{"compound": "TiWCrCo5", "space_group": "Amm2", "method": "PBEsol", "N(E) within ~0.4 eV of EF [states/eV per atom]": 1.139, "spin polarization P close to the Fermi level [%]": 9.57, "maximum atom-resolved spin moment [Bohr magnetons]": 1.138}
{"compound": "CsCNSe", "space_group": "Pnma", "system": "(010) surface, 15.9 Å film", "method": "WC", "remark": "doubtful: it includes the strain energy of another functional's geometry", "γ_surf [J/m^2]": 0.10}
{"compound": "Hf3VS8", "space_group": "P2/m", "system": "neutral missing S atom (site 2 of 4), 24-atom cell", "method": "r²SCAN", "N(E) within ~0.4 eV of EF [states/eV per atom]": 0.356, "spin polarization P close to the Fermi level [%]": 49.80, "total magnetic moment per cell [Bohr magnetons]": 1.434, "maximum atom-resolved spin moment [Bohr magnetons]": 1.391}
{"compound": "Ba2Sc2Sb2P(100)", "space_group": "I4/mmm", "system": "9.8 Å film", "method": "PBEsol", "work function Φ [eV]": 2.61}
{"compound": "Nb3W(0001)", "space_group": "R-3m", "system": "3.7 Å film", "method": "SCAN+rVV10", "calculated E_gap [eV]": 0.00}
{"compound": "Ta3NbV2C6", "space_group": "P3m1", "system": "Mn dopant on a vanadium site (site 2 of 2), 1 in 8", "method": "r2SCAN+rVV10", "remark": "doubtful", "spin polarization P close to the Fermi level [%]": 7.85, "total magnetic moment per cell [Bohr magnetons]": 5.385, "maximum atom-resolved spin moment [Bohr magnetons]": 2.832}
{"compound": "Cs6TeSO8F2", "space_group": "F-43m", "method": "DD-PBE0", "calculated E_gap [eV]": 6.56}
{"compound": "Mo2GeSi3", "space_group": "P4mm", "method": "MACE-MPA-0 (machine-learned potential)", "bulk modulus B0 [GPa]": 219}